Computed values

1. amorphous In-Ga-Zn oxide (In:Ga:Zn = 3:2:1), In atom (with a share of the trapped electrons; neighbours O at 2.12, 2.12, 2.17 and 2.45 Å; nearest metal In at 2.90 Å; 1.69 Å from the defect) at an O vacancy with one H 2.8 Å away (charge -1; as H on metal; the missing O was bonded to 4 In; the metals nearest to the vacant site are In at 1.7 Å, In at 2.0 Å, In at 2.2 Å, In at 2.4 Å and Ga at 3.4 Å): HSE06 on r²SCAN geometries (remark: such values missed their lab check, which had only other elements; a learned potential made the glass; it may ionize in a larger cell; metals trap two of the electrons, and in HSE06 such forms are almost never as stable as charge +1) ¹¹⁵In C_Q -158 MHz, asymmetry parameter of the nuclear quadrupole interaction 0.44
2. pristine (-111) facet of m-HfO$_{2}$, C atom (in C11H10Co2O5; bonded to O and Co, and to Hf of the surface) of the adsorbed product of the step CCTBA → CO* + C11H10Co2O5* (CCTBA dissociates at its Co-C bond), surface coverage 0.76 nm⁻²: r²SCAN ΔSCF on r²SCAN+rVV10 geometries (remark: not checked against measurements; the product may have lower forms; less sure, as electrons probably drifted into a level that the hole pulls down) core-level C 1s binding-energy shift (relative to C bonded to O and Co in gaseous CCTBA, a mean over 6 such atoms) -0.91 eV, final-state (screening) part of the C 1s shift (relative to C bonded to O and Co in gaseous CCTBA, a mean over 6 such atoms) -1.20 eV
3. product complex of the gas-phase protolysis Rh(C2H4)2(acac) + N2H4 → Rh(NH2NH)(C2H4)2 + Hacac, singlet; Hacac: acetylacetone (enol), acac: acetylacetonate: ωB97X-D3(BJ) d(H–O) for the bond formed by the reaction 1.01 angstrom, Mayer bond order of the new H–O bond made by the reaction 0.86
4. O vacancy in the interfacial region between an amorphous Al$_{2}$O$_{3}$ film and the ZnO(11-20) substrate, in ZnO, 5.5 Å from interface 1, bonded to 4 Zn atoms: HISS (remark: one site in one model; the same calculation in HSE06 missed its lab check) effective correlation energy U_eff at charge state +1 -0.48 eV